Li-Ag-Sn compound Li₂AgSn₂ (#141) | r2SCAN + SOC (remark: The undoped crystal's own electrons and holes change the coefficient by 10 μV/K or more up to 10²¹ per cm³ at 300 K, up to 10²¹ at 600 K and up to 10²¹ at 900 K, and the second set's often at heavier doping and lower temperature too. Those values hang on the overlap, and on giving electrons and holes the same relaxation time. r2SCAN can close a real gap) | intrinsic thermopower at 300 K with a scattering rate proportional to the density of states: -9 uV/K